Task: estimate the DFT (r2SCAN) result for Mn3Al (space group I4/mmm).
Answer: ρλ figure of merit along the worst transport axis 16.5 ×10⁻¹⁶ Ω m² and spin polarisation of the current -72 %

Q: What does r²SCAN+rVV10 give for CrTe2 (space group Cmce)?
A: The ρλ figure of merit along the worst transport axis is 46.4 ×10⁻¹⁶ Ω m² and the spin polarisation of the current is 14 %.

Task: estimate the DFT (r2SCAN) result for Sr3Pd4Sn2 (space group C2/m).
Answer: ρλ figure of merit along the worst transport axis 81.0 ×10⁻¹⁶ Ω m²

Task: estimate the DFT (r2SCAN) result for Sc2ZrCo (space group Imm2).
Answer: ρλ figure of merit along the worst transport axis 33.4 ×10⁻¹⁶ Ω m²